DFT results

## orthorhombic hafnium pentatelluride [Cmcm], tungsten substituting for hafnium, 1/6 substitution
r²SCAN+rVV10 results
remark: doubtful: the moment doesn't fit the electron count, so bands are partly filled on this k-mesh
net spin magnetization integrated over the cell: 1.236 μB
max. atomic spin moment m_s: 0.826 μB